Simulation summary

We ran DFT (PBE) on GaB2N2P (space group P3m1) (on the lattice of AlB2N2P) and found that its hole conductivity effective mass (directional harmonic mean) is 0.376 m₀.

When GeSSe (space group P3m1, #156) is calculated with LAK (remark: doubtful), the hole conductivity effective mass (directional harmonic mean) is 0.554 m₀.

We ran DFT (PBE) on HfNiGe (space group F-43m) (-2.4% biaxial strain in the (001) plane) and found that its hole conductivity effective mass (directional harmonic mean) is 0.497 m₀, its strain-induced change in total energy is 16.76 meV/atom and its mean in-plane normal stress in the tension-positive convention is -7.215 GPa.

We ran DFT (PBEsol) on Al2PAs (space group P-4m2) (+2% biaxial strain in the (001) plane) and found that its hole conductivity effective mass (directional harmonic mean) is 0.270 m₀, its G_VRH is 42.24 GPa, its modulus of elasticity (Hill average) is 106.3 GPa, its elastic stiffness coefficient c11 is 135.8 GPa and its elastic stiffness coefficient c12 is 30.66 GPa.

When BN (boron nitride) (space group Fmm2, #42) (pressurized to 2 GPa) is calculated with GFN1-xTB (tight binding), the hole conductivity effective mass (directional harmonic mean) is 1.410 m₀.

We ran DFT (PBEsol) on cristobalite-type BPO4 (space group I-4) (+1.5% biaxial strain in the (001) plane) (remark: doubtful) and found that its hole conductivity effective mass (directional harmonic mean) is 2.760 m₀.

We ran DFT (PBE) on TiSiC2 (space group P-4m2) and found that its hole conductivity effective mass (directional harmonic mean) is 1.217 m₀.

When the beryllium zinc sulfide BeZnS2 (space group P-4m2, #115) (-1.2% strain applied along the [100] axis) is calculated with DFT (r2SCAN), the hole conductivity effective mass (directional harmonic mean) is 0.459 m₀.